Simulation summary

Compound, Space group, System, Theory, Remark, Result
tetragonal Ir1 Mg4 Mn1, I422, -, SevenNet-0 (machine-learned potential), -, volume 19.0 Å³/atom
MgHgZn2Se4, P3m1, -, DFT-PBEsol, -, hole mass (harmonic mean over directions) 0.171 m_e; shear modulus (Hill average) 19.13 GPa; Young's modulus (Hill average) 51.43 GPa; elastic constant C11 79.81 GPa; elastic constant C12 43.20 GPa
Ba2SrSO6, Fm-3m, -, r2SCAN+D3(BJ)-ATM, -, calculated band gap 4.35 eV
rhombohedral Pb3 S2 Te2 Zn1, R3m, -, N12, doubtful: it includes the strain energy of another functional's geometry, energy of formation -0.26 eV/atom
MgSc2SiN4, I-42m, -, TASK, -, calculated smallest direct gap 4.025 eV
orthorhombic Ag1 Br4 H2 Rb1, I222, -, MN12-SX, -, calculated band gap 3.69 eV
ScNb5, Cmmm, -, rSCAN, -, calculated band gap 0.00 eV
monoclinic F4 H2 Hg1, C2/m, pressure: 1.5 GPa, PBE0, -, calculated smallest direct gap 5.320 eV
tetragonal Al1 Cu5 Hf1, P4/mmm, -, DFT-r2SCAN, -, volume 14.3 Å³/atom
MnPbO3, R-3, -, PBEsol+SOC, -, net moment 0.00 μB/atom
trigonal Al1 C1 W1 Zr1, P-3m1, -, MACE-MPA-0 (machine-learned potential), -, energy of formation -0.29 eV/atom
orthorhombic Fe5 Sn1, Cmmm, with the lattice vectors of Fe5Ge, r2SCAN+rVV10, -, net moment 2.11 μB/atom
CaCu2SiSe4, I-42m, -, HSEsol, without LO-TO splitting, top optical phonon 433 cm-1
trigonal Be1 Cd2 Te3, P3m1, (0001) in-plane biaxial strain of -2.4%, mBEEF, -, volume 29.8 Å³/atom
monoclinic F8 Sn2 Zr1, C2/m, "+2.4% biaxial strain in (001), no Poisson relaxation", rVV10, without LO-TO splitting, top optical phonon 550 cm-1
hexagonal Ag1 Sn1 Zn1, P6_3mc, -, DFT-HSE06, -, calculated band gap 0.00 eV